TASK run on kalininite (zinc thiochromite), ferromagnetically ordered finished: largest spin moment on one atom = 3.036 μB
r2SCAN run on CrNaSe2 in R-3m finished: largest spin moment on one atom = 2.932 μB; vs expt.: ordered moment 2.36 μB (for Cr, powder neutron diffraction)
PBE+U run on Ba6MnCo3O12 in C2 finished: largest spin moment on one atom = 3.520 μB
rVV10 run on chromium phosphorus tetrasulfide (CrPS4), atomically thin sheet finished: largest spin moment on one atom = 2.780 μB
PBE run on BiCo2O6Ti in R3 finished: largest spin moment on one atom = 2.309 μB
PBEsol run on Al2Co3GeO8 in Imm2, [100] axis strained uniaxially by -1.5% finished: largest spin moment on one atom = 2.197 μB, energy relative to the unstrained cell = 1.301 meV/atom, uniaxial stress, positive in tension = -3.037 GPa
PBE+U run on Gd3Zn4Ge4 in Immm finished: largest spin moment on one atom = 6.970 μB
PBE+U run on Ni9O16Zn3 in C2 finished: largest spin moment on one atom = 1.790 μB